trinickel silicide (Ni3Si) (Pm-3m), interstitial F (F_i) diffusion, HF/H2 atmosphere at 1 bar per gas, treated as a dilute solid solution with no compound precipitation; r2SCAN+rVV10 + harmonic transition-state theory on rescaled r2SCAN geometries and vibrations (remark: not checked against measurements); log10 permeability in atoms/(m·s) at 100 °C -56.6; log10 permeability in atoms/(m·s) at 400 °C -23.2; log10 permeability in atoms/(m·s) at 800 °C -7.6
iridium monosilicide (IrSi) (Pnma), interstitial H (H_i) diffusion, over-barrier hopping only, along [010], where transport is fastest, 1 bar H2 atmosphere, treated as an ideal dilute solution without compound formation; PBEsol + harmonic transition-state theory on rescaled r2SCAN geometries and vibrations (remark: not checked against measurements); log10 permeability in atoms/(m·s) at 100 °C 7.3; log10 permeability in atoms/(m·s) at 400 °C 12.6; log10 permeability in atoms/(m·s) at 800 °C 15.1
wolfram (W) (Im-3m), interstitial C (C_i) diffusion, CH4/H2 atmosphere at 1 bar per gas, treated as a dilute solid solution with no compound precipitation; PBEsol + harmonic transition-state theory on rescaled r2SCAN geometries and vibrations (remark: the same calculation in r2SCAN missed its lab check on diffusivities); log10 permeability in atoms/(m·s) at 100 °C -32.0; log10 permeability in atoms/(m·s) at 400 °C -5.4; log10 permeability in atoms/(m·s) at 800 °C 7.2
RuSi (Pm-3m), O migration by the interstitial mechanism, under 1 bar of O2, as if the solution stayed dilute and no compound formed; RPBE + harmonic transition-state theory on rescaled r2SCAN geometries and vibrations (remark: not checked against measurements; reaching this path from the most stable site may cost more); log10 permeability in atoms/(m·s) at 100 °C -15.6; log10 permeability in atoms/(m·s) at 400 °C -0.7; log10 permeability in atoms/(m·s) at 800 °C 6.3
titanium mononitride (TiN) (Fm-3m), interstitial I (I_i) diffusion, at rest I takes a site of N and pushes that atom out, under 1 bar of I2, as if the solution stayed dilute and no compound formed; r2SCAN+rVV10 + harmonic transition-state theory on rescaled r2SCAN geometries and vibrations (remark: not checked against measurements; the small cell strains the interstitial, raising its energy; the small cell strains the saddle, raising its energy; a lower path may have been missed); log10 permeability in atoms/(m·s) at 100 °C -237.1; log10 permeability in atoms/(m·s) at 400 °C -123.6; log10 permeability in atoms/(m·s) at 800 °C -71.0
cobalt monosilicide (CoSi) (P2_13), interstitial O (O_i) diffusion, P_O2 = 1 bar, hypothetical dilute solution with compound formation suppressed; r2SCAN+rVV10 + harmonic transition-state theory on rescaled r2SCAN geometries and vibrations (remark: not checked against measurements); log10 permeability in atoms/(m·s) at 100 °C -13.0; log10 permeability in atoms/(m·s) at 400 °C 0.6; log10 permeability in atoms/(m·s) at 800 °C 7.0
titanium disilicide (TiSi2) (Fddd), interstitial S (S_i) diffusion, S2 gas at 1 bar, dilute solution assumed and compound formation excluded, fastest-direction component, along [001] with a the short axis and c the long axis, host Si pushed off its site and replaced by S in the equilibrium geometry; RPBE + harmonic transition-state theory on rescaled r2SCAN geometries and vibrations (remark: not checked against measurements); log10 permeability in atoms/(m·s) at 100 °C -24.8; log10 permeability in atoms/(m·s) at 400 °C -5.8; log10 permeability in atoms/(m·s) at 800 °C 3.0
iridium (Ir) (Fm-3m), interstitial F (F_i) diffusion, P_F2 = 1 bar, hypothetical dilute solution with compound formation suppressed; PBEsol + harmonic transition-state theory on rescaled r2SCAN geometries and vibrations (remark: not checked against measurements); log10 permeability in atoms/(m·s) at 100 °C -61.4; log10 permeability in atoms/(m·s) at 400 °C -25.8; log10 permeability in atoms/(m·s) at 800 °C -9.3